InGaN2 in P3m1 (ε_[0001] = +1%, uniaxial) was studied in PET-OMAD-S (machine-learned potential), where its volume per atom equals 13 Å³ per atom.

Within PBEsol, Ba3FeN3 in P6_3/m (-3% biaxial strain parallel to (0001)) is found to have a volume per atom of 21 Å³ per atom.